crystal  symmetry  system  theory  remark  result
reaction Al(CH3)2(Cp)* → Al(CH3)2* + (Cp)* on Al/Rh-terminated RhAl(110)  -  -  optB88-vdW//rev-vdW-DF2  this method puts whole depositions too far uphill  surface reaction energy ΔE, each adsorbate in its own cell 0.06 eV
an isolated pair of neutral P and Sc atoms  -  lowest electronic state found, head-on collision, by centre-of-mass energy  scalar-relativistic CCSD(T)  not checked against measurements  minimum approach distance at an energy of 1 eV 1.736 Å; minimum approach distance at an energy of 3 eV 1.650 Å; minimum approach distance at an energy of 10 eV 1.451 Å; minimum approach distance at an energy of 100 eV 0.941 Å; minimum approach distance at an energy of 300 eV 0.689 Å; minimum approach distance at an energy of 1000 eV 0.444 Å
GaP  F-43m, No. 216  In_Ga at the (111) CTB, rotational twin, defect charge q = 0  r2SCAN (VASP)  not checked against measurements; no larger than its uncertainty  change in the fault energy per 1% of sites (of the Ga sites, estimated for a dilute random solution) -0.2 mJ/m²
bare Mo(110)  -  inhibitor layer of pentanenitrile (bound by BuCN → C5H8N* + ½ H2), 1.54 nm² cell  r2SCAN+rVV10  this method missed its lab check on layers' densities and losses  saturation uptake per unit area, until sites run out or further molecules gain over 2.0 eV less than the first 2.6 molecules per nm²